1. reduced-density amorphous InGaZnO4 (ρ = 4.75 g cm⁻³), Zn atom (bonded to 4 O; 3.01 Å from the defect) at interstitial H (charge -1; as H on metal; nearest metals Zn at 1.6 Å, In at 2.5 Å, Zn at 2.7 Å, Zn at 3.0 Å and In at 3.1 Å): LAK on r²SCAN geometries (remark: such values missed their lab check; a learned potential made the glass; usually not the lowest form at this charge; includes a lasting rearrangement of the glass) ⁶⁷Zn NMR quadrupolar coupling parameter C_Q 18.2 MHz